Crystal & System & Method & Remark & Isotropic hyperfine coupling constant a_iso for ¹¹⁵In [MHz] & b(¹¹⁵In) (A∥ = a + 2b) [MHz] \\
\hline
bixbyite In2O3 & Ga_{In}–Mg_{In} complex, charge 0, spin 1/2, on the In site with 6 O at a mean 2.18 Å and the In site with 6 O at a mean 2.19 Å, about C1 symmetry, nucleus: In with 6 O at 2.13 to 2.29 Å, 4.7 Å from the atom with the most spin & DD-PBE0 on HSE06 geometries & a lower, rearranged state exists; the isotropic part lacks core polarization & -63.1 & 2.72 \\